DFT results

rev-vdW-DF2 gives Al(N(CH₃)₂)2(Me-amd)* → Al(N(CH₃)₂)(Me-amd)* + N(CH₃)₂* on the Al/Ni-terminated NiAl(110) surface (Me-amd: N,N'-dimethylacetamidinate) a Al-N distance in the transition state (breaking bond) of 2.81 Å, a magnitude of the transition state's imaginary frequency (rigid slab) of 51 cm-1, a net Bader charge on the adsorbate in the transition state of -0.32 e and a zero-point correction to the forward barrier of -0.08 eV.

rev-vdW-DF2 gives the conversion of (acac)Al(N(CH₃)₂)2* to (acac)Al(N(CH₃)₂)* plus N(CH₃)₂* on RhAl(110) terminated by both Al and Rh atoms (acac: acetylacetonate) a Al-N distance in the transition state (breaking bond) of 2.65 Å, a magnitude of the transition state's imaginary frequency (rigid slab) of 77 cm-1, a net Bader charge on the adsorbate in the transition state of -0.27 e and a zero-point correction to the forward barrier of 0.01 eV.

rev-vdW-DF2 predicts that the detachment of the N,N'-dimethylacetamidinate ligand from Al(Me-amd)Cl* to form AlCl* + Me-amd* on IrAl(110) with a mixed Al–Ir top layer (Me-amd: N,N'-dimethylacetamidinate) has a Al-N distance in the transition state (breaking bond) of 2.99 Å, a magnitude of the transition state's imaginary frequency (rigid slab) of 16 cm-1, a net Bader charge on the adsorbate in the transition state of 0.51 e and a zero-point correction to the forward barrier of -0.01 eV.

rev-vdW-DF2 predicts that the surface reaction Al(N(CH₃)₂)Cl(ads) → AlCl(ads) + N(CH₃)₂(ads) on CoAl(110) with Al/Co termination has a Al-N distance in the transition state (breaking bond) of 2.40 Å, a magnitude of the transition state's imaginary frequency (rigid slab) of 163 cm-1, a net Bader charge on the adsorbate in the transition state of 0.16 e and a zero-point correction to the forward barrier of -0.04 eV.